Simulation summary

ZrPdGe in Pnma, no. 62, Ti substitutional on Zr (Ti_Zr), 25% Ti
functional: HSE06
calculated gap between filled and empty levels: 0.000 eV

Mg2NiS4 in Cmmm, no. 65
functional: PBEsol
formation energy: -0.90 eV per atom

Rb2TlBr3 in Immm, (010) surface, 10.1 Å film
functional: AM05
electron affinity: 1.33 eV

plumboselite (Pb3SeO5) in Cmc2_1, no. 36, 2D sheet, 1 layer
functional: r2SCAN
electron affinity: 2.12 eV

ZrTi2Ir in Ama2, no. 40
functional: vdW-DF3-opt2
remark: doubtful: it includes the strain energy of another functional's geometry
energy of mixing from Ti3Ir and Zr3Ir in the Pm-3n structure: 40.53 meV/atom

NiBi2 in Pa-3, no. 205, (110) surface, 6.9 Å film
functional: r2SCAN
surface energy: 0.49 J/m²

W2Cr in Cmcm, (001) surface, 6.5 Å film
functional: LDA
density of states within about 0.2 eV of the Fermi level: 1.042 states/eV per atom

double perovskite La2NiTiO6, (010) surface, 8.3 Å film
functional: r2SCAN
magnetic moment: 0.20 μB per atom